Computed values

Compound & Case & Functional & ⁹¹Zr quadrupole coupling constant C$_{Q}$ [MHz] & Voronoi spin population of the atom [electrons] \\
\hline
monoclinic ZrO$_{2}$ & nitrogen at the oxygen position paired with nitrogen at the oxygen position, charge +1, spin 1/2, on the O site with 3 Zr at a mean 2.09 Å and the O site with 3 Zr at a mean 2.09 Å, about C1 symmetry, nucleus: Zr with 6 O at 2.09 to 2.27 Å and 1 N at 2.22 Å, 3.03 Å from the atom with the most spin & r2SCAN on HSE06 geometries & -28.6 & 0.039 \\